PBEsol predicts that a neutral Cu-on-Sn antisite (site 1 of 2) in Ag2Cu3NiSn2 (space group Pmm2) (32-atom cell, from the pure elements) has a formation energy of 0.69 eV.

PET-OMat-S+D3(BJ) (machine-learned potential) predicts that P substituting for Te (P_Te) in Li8N2Te (space group No. 109) (1 in 4) has a substitution energy E_sub of 1.16 eV.

r²SCAN predicts that a neutral Au vacancy in Mg4RhAu2Ag (space group R-3m) (32-atom cell, from the pure elements) has a formation energy of 1.72 eV.

HSE06 gives a (10-10) surface slab of LaNi2Ga (about 11 Å thick (on the ordered crystal's own axes), with Lu for the outermost La) a DOS near E_F (about ±0.2 eV) of 0.546 states/eV per atom.